First-principles data

Crystal, Symmetry, Theory, Remark, Mixing enthalpy with respect to I-42d MgSiN₂ and I-42d GeSiN₂ [meV per atom]
MgGeSi₂N₄, "I-4, no. 82", DFT (LDA), doubtful: the cell and its end members may not have kept one structure, 37.63